Computed values

oxygen on Ir(111) at +1% strain by the mean of r2SCAN and BEEF-vdW -> O adsorption energy at 1/4 ML -1.66 eV, O adsorption energy from 1/4 to 1/2 ML -1.36 eV, O adsorption energy from 1/2 to 1 ML -0.5 eV, change in work function at 1/4 ML 0.18 eV, upright O vibration at 1/4 ML 469 cm⁻¹, energy of swapping the top two layers under oxygen 0.00 eV/atom
O/Rh/Rh/Os(0001) by r2SCAN (our DFT code, free layers: 2, k points: 12, layers: 6) -> O adsorption energy at 1/4 ML -2.46 eV, O adsorption energy from 1/4 to 1/2 ML -1.76 eV
O/Ir/Ru/Ir(111) by the mean of r2SCAN and BEEF-vdW -> O adsorption energy at 1/4 ML -1.46 eV, upright O vibration at 1/4 ML 496 cm⁻¹, energy of swapping the top two layers under oxygen -0.19 eV/atom
O/Ag(111) system at an applied strain of +6.5% by r2SCAN (VASP, four layers) -> O adsorption energy at 1/4 ML -0.86 eV, change in work function at 1/4 ML 0.99 eV